We ran PBEsol ΔSCF on r2SCAN+rVV10 geometries on an N atom (in C10H29N5Ta; bonded to 2 C and Ta, and to Si of the surface; N-C 1.50 to 1.51 Å, N-Ta 2.25 Å, N-surface Si 1.84 Å) of reacted Ta(NMe2)5 (split into C8H23N4Ta (on N and Si), H (on N) and C2H6N (on Si)) on clean (0001) surface of β-Si3N4 (adsorbed at a surface density of 0.67 × 10¹⁴ per cm²) (remark: its lab check passed, but had no case like this; the surface is metastable, as it has a lower form; other products may be lower) and found that its binding energy Eb of the nitrogen 1s level with respect to the vacuum level of the surface without adsorbates (calibrated to one measured line) is 405.26 eV and its XPS chemical shift of N 1s from the substrate component is 2.45 eV.